- monoclinic HfZrO4 (HZO) [P2_1/c, #14]: r2SCAN meta-GGA optical permittivity ε_opt 4.52, minimum optical phonon frequency at q = 0 92 cm⁻¹, highest zone-centre phonon wavenumber with the longitudinal-optical (LO) correction 790 cm⁻¹
- triclinic Rh7TaSe36Cl24 [P1, #1]: r²SCAN+rVV10 computed band gap 0.50 eV
- cubic Mg4Ta6O19 [I23, #197]: r²SCAN+rVV10 calculated density 7.22 g/cm³, energy above the convex hull of competing phases 213 meV atom⁻¹, cohesive energy per atom 6.77 eV/atom
- triclinic Mn4Fe3Al2 (0 1 1) surface [P-1, #2]: r2SCAN meta-GGA vacuum work function 4.23 eV